| Formula | Space group | System | Method | Remark | Result | experiment |
|---|---|---|---|---|---|---|
| scandium zirconium nitride ScZrN2 | P4/mmm, #123 | (1 1 0) slab, film thickness 11.3 Å | HSE06 | doubtful | work function φ 1.9 eV | - |
| calcium tin bromide CaSn2Br6 | C2/m, #12 | ultrathin sheet, 2-layer | rVV10 | - | nearest-neighbor distance averaged over all atoms 2.953 Å; thickness between the outermost atoms 9.691 Å; average interlayer spacing 6.218 Å | - |
| lanthanum platinum silver silicide La2Pt3AgSi4 | P-4m2, #115 | germanium-for-silicon substitution (Ge_Si) (site 1 of 3), x_Ge = 25% | rVV10 | - | average DOS within approximately ±0.4 eV of the Fermi level 0.484 states/eV per atom | - |
| yttrium indium sulfide Y3InS | Cmcm, #63 | (1 0 0) slab, film thickness 7.8 Å | PET-OMat-S (machine-learned potential) | - | E_surf 1.0 J/m^2 | - |
| Zr8N2O | C2/m | (010) surface, 3.8 Å film | r²SCAN+rVV10 | - | E_surf 2.3 J/m^2 | - |
| Cs2GeP2 | Ibam, #72 | neutral phosphorus-site vacancy (V_P), calculated in a cell of 30 atoms | HISS | - | calculated widest gap in the density of states around EF 1.060 eV; calculated ε(lowest unoccupied) − ε(highest occupied) 1.060 eV; total magnetic moment per cell 1 μB; highest spin moment of any atom 0.177 μB | - |
| Mg6LaCu2 intermetallic | P4/mmm, #123 | - | SOGGA11 | - | average DOS within approximately ±0.4 eV of the Fermi level 0.582 states/eV per atom | - |
| C15b HfNi5 | - | - | r2SCAN | - | calculated density 10.81 g cm⁻³; nearest-neighbor distance averaged over all atoms 2.458 Å; cell parameter a 6.619 Å; average bond length from Ni to its 6 closest atoms 2.420 Å | a = 6.69 Å (fcc) |
| Zr2PdAl2 intermetallic | P4/mbm, #127 | - | SevenNet-l3i5 (machine-learned potential) | - | volume per atom 19 Å3/atom | - |
| niobium palladium telluride NbPdTe2 | P21/c, #14 | ultrathin sheet, 1L | rVV10 | - | E_form -0.3 eV per atom | - |
| ZrTa3Ga2 intermetallic | Fmm2, #42 | hafnium-for-tantalum substitution (Hf_Ta) (next to 4 Ga, 8 Ta and 3 Zr), site fraction 1/18 | HSE06 | - | substitution energy -0.4 eV | - |
| MgRh2PtB | P4/mmm | neutral Rh-on-Mg antisite, 30-atom cell, from the pure elements | HSE06 | doubtful: it includes the strain energy of another functional's geometry | energy of formation 3.6 eV | - |